| compound | symmetry | system | experiment | functional | remark | ionization potential (IP) [eV] |
|---|---|---|---|---|---|---|
| boron nitride | #187 | nanosheet, 4 ML | - | DFT-LDA | doubtful | 6.1 |
| wurtzite indium(III) phosphide(11-20) surface | #186 | 4.2 Å thick layer | InP (phase not stated): ionisation energy = 5.69 eV (photothreshold) | r²SCAN | - | 5.8 |
| gallium(III) arsenide(110) surface | - | 16.0 Å thick layer | ionisation energy = 5.4 eV (single crystal, (110) face, cleaved surface, photoelectric yield spectra) | SCAN | - | 5.1 |
| Hg3SeTe2(11-20) surface | #156 | 9.0 Å thick layer | - | HSE | - | 5.4 |